Computed values

crystal  symmetry  system  method  remark  result
GeSi5C6  P3m1, No. 156  -  DFT-PBE  -  electron effective mass m* 0.30 m0
AlSc2As3  P-6m2, No. 187  -  PBE+SOC  -  D(E) averaged from about 0.2 eV below to about 0.2 eV above E_F 0.196 states/eV per atom
Ge2SiC  Pmm2, No. 25  -  DFT-PBE  without LO-TO splitting  highest Γ-point phonon frequency 736 cm⁻¹
C15 Al2Sc  Fd-3m, No. 227  +4.5% biaxial strain in the (001) plane, other dimensions held  PET-OMat-S (machine-learned potential)  without LO-TO splitting  highest Γ-point phonon frequency 400 cm⁻¹
ordered Ru2Ge0.5Si0.5  P-6m2, No. 187  at 6 GPa  DFT-PBEsol  -  volume per atom 13.1 Å3/atom
Zn2Cu3S5  I4/mmm, No. 139  -  DFT-PBEsol  without LO-TO splitting  highest Γ-point phonon frequency 284 cm⁻¹
ordered Sn0.0625Si0.25Ge0.6875  Pm, No. 6  -1% biaxial strain in the (010) plane  DFT-PBE  -  calculated band gap 0.00 eV
Cd2SeTe  R3m  -  DFT-PBE  -  unit-cell parameter a 4.535 Å; c 22.21 Å; ρ 5.432 g/cm3; mean NN distance 2.732 Å